Computed values

compound & system & functional & remark & onset of the O K-edge absorption (where the cross-section reaches 0.25 Mb) [eV] & centroid of the O K-edge absorption (over 528 to 548 eV) [eV] & peak energy of the O K-edge absorption (1st of 2 peaks) [eV] & peak energy of the O K-edge absorption (2nd of 2 peaks) [eV] \\
\hline
InGaZnO4 (amorphous, quench rate = 270 K/ps) & O atom (neighbours Zn at 1.89 Å (which has 4 O), Zn at 1.94 Å (4 O), Zn at 2.12 Å (5 O), In at 2.14 Å (5 O)), defect-free, melt-quenched sample 4, broadened by 1 eV, energy scale aligned to the experimental peak of ZnO & LAK with a full core hole on r2SCAN geometries & such values missed their lab check; a learned potential made the glass & 531.59 & 538.66 & 533.9 & 538.6 \\